Calculated properties

According to r2SCAN+rVV10, rock-salt MgO with 4 Be for Mg in 16 formula units (one quasi-random cell, stress-free, space group P1, pseudocubic axes a ≤ b ≤ c) (remark: this method missed its lab check) has a soft-mode frequency along a of 393 cm-1, a soft-mode frequency along b of 393 cm-1, a soft-mode frequency along c of 400 cm-1, a soft-mode share of the ionic permittivity along a of 0.13, a soft-mode share of the ionic permittivity along b of 0.09 and a soft-mode share of the ionic permittivity along c of 0.07.
According to HSE06 on r2SCAN+rVV10 geometries, perovskite SrTiO3 with 6 Zr for Ti in 8 formula units (one quasi-random cell, stress-free) (remark: not checked against measurements) has an energy relative to 0.25 perovskite SrTiO3 + 0.75 perovskite SrZrO3 of 57.1 meV per formula unit.
According to r2SCAN-D4//ωB97X-D3(BJ), the gas-phase dissociative electron attachment e⁻ + BF3(SMe2) → BF2(SMe2) + F⁻ (remark: not checked against measurements) has a thermochemical threshold energy at 0 K of 3.71 eV.
At the HSE06 on r2SCAN geometries level, an O atom (bonded to 3 In and 1 Zn; to 3 In and 1 Ga without the defect; 2.46 Å from the defect) at interstitial H (charge -1; as H on metal; nearest metals Ga at 1.5 Å, In at 2.3 Å, In at 2.9 Å, In at 3.1 Å and In at 3.3 Å) in amorphous indium gallium zinc oxide with an atomic ratio of In:Ga:Zn = 2:1:1 (remark: such values missed their lab check; a learned potential made the glass; usually not the lowest form at this charge; includes a lasting rearrangement of the glass) shows a quadrupole coupling C_Q of ¹⁷O of 2.81 MHz.
At the r2SCAN+rVV10 level, the etch step *Ti + *OH + HCl(g) → *Ti-Cl + H2O(g) (HCl turning OH into H2O; once the site has reacted with 1 HCl) on bare (110) surface of rutile TiO2 (1.15 nm² surface cell) (remark: not checked against measurements; a better way to the gas may need less; sensitive to the slab's thickness) shows a desorption energy of the gaseous product of 1.94 eV.
At the r2SCAN ΔSCF on r2SCAN+rVV10 geometries level, a surface Hf atom (bonded to 6 O, and to C of the adsorbate; 3.2 Å below the adsorbate-free surface's top heavy atom) beside intact adsorbed 1,3-dimethylimidazol-2-ylidene on amorphous HfO2 with 6.7 OH per nm² (coverage 0.84 per nm²) (remark: its lab check passed, but had no case like this; one small patch, and a learned potential made the glass; its calibration, in a metal, may not carry over; less sure for a transition metal in a compound) shows a core-level Hf 4f7/2 binding energy (from the vacuum level of the adsorbate-free surface, calibrated to one measured line) of 20.66 eV.
At the optB88-vdW//rev-vdW-DF2 level, the reaction Ti(CH3CH(CH3)O)3(NH3)* → Ti(CH3CH(CH3)O)3* + NH3* on N/Ti-terminated TiN(100) (remark: this method puts whole depositions too far uphill) shows a reaction energy (each species adsorbed separately) of 0.16 eV.
At the r2SCAN+rVV10//rev-vdW-DF2 level, CHCHCCH adsorbed on the Ir(211) surface (remark: the same calculation in rev-vdW-DF2 missed its lab check) shows a formation energy (against CH4(g) and H2(g)) of 3.42 eV.